DFT results

amorphous InGaZnO4 (cooled at 270 K/ps), O atom (bonded to 1 In, 1 Ga and 1 Zn; 3.95 Å from the defect) at an O vacancy (charge +2; the missing O was bonded to 2 In and 2 Zn; nearest metals In at 2.2 Å, In at 2.4 Å, Zn at 2.7 Å, Zn at 2.9 Å and Zn at 3.1 Å) / DFT-r2SCAN (remark: such values missed their lab check; a learned potential made the glass) / C_Q(¹⁷O) 4.47 MHz / electric-field-gradient (EFG) asymmetry η 0.26